Calculated properties

| Compound | Symmetry | Theory | Result |
|---|---|---|---|
| ordered Sn<sub>0.5</sub>Ge<sub>0.5</sub>Te<sub>2</sub> | Cmc2<sub>1</sub>, orthorhombic | rev-vdW-DF2 | theoretical density 6.266 g/cm^3; mean nearest-neighbour distance 2.815 Å; unit-cell edge length a 4.254 Å; unit cell dimension b 14.66 Å; c-axis lattice parameter 11.93 Å; mean distance between the tin site and the 8 closest atoms 3.265 Å |
| ZrHfS4 | P3m1 | rev-vdW-DF2 | theoretical density 4.898 g/cm^3; mean nearest-neighbour distance 2.554 Å; unit-cell edge length a 3.636 Å; c-axis lattice parameter 23.57 Å; mean distance between the hafnium site and the 6 closest atoms 2.547 Å |